- zinc-blende GaAs (No. 216), pair made of a vacant Ga site and a Se substitutional on As (Va_Ga–Se_As), charge 0, spin 1, about Cs symmetry, nucleus: As with 3 Ga at 2.44 to 2.46 Å, with the most spin, mean of 2 alike: PBEsol on HSE06 geometries (remark: the ground state is unsure; the isotropic part lacks core polarization; in a test radical the isotropic part was over 25% off the all-electron value) isotropic part of the ⁷⁵As hyperfine interaction 126 MHz, axial hyperfine interaction parameter b for ⁷⁵As (where A∥ = a + 2b) 46.8 MHz